According to r2SCAN+U, NiPtO$_{2}$ [I4$_{1}$22] has a ρ of 9.94 g/cc.
At the r2SCAN+rVV10 level, Hg$_{3}$TaW$_{2}$S$_{6}$ [Amm2] shows a ρ of 9.15 g/cc, an energy above the lowest-energy combination of other phases of 26 meV atom⁻¹, a cohesive energy E$_{c}$ of 4.56 eV per atom and a DOS at the Fermi level of 0.18 per eV per atom.
At the optB86b-vdW level, NaThSb2 [Pbcm] shows a ρ of 7.32 g/cc, an energy above the lowest-energy combination of other phases of 179 meV atom⁻¹ and a DOS at the Fermi level of 0.40 per eV per atom.
At the DFT-r2SCAN level, YNiSb [P6$_{3}$mc] shows a ρ of 7.11 g/cc, an energy above the lowest-energy combination of other phases of 32 meV atom⁻¹ and a cohesive energy E$_{c}$ of 4.73 eV per atom.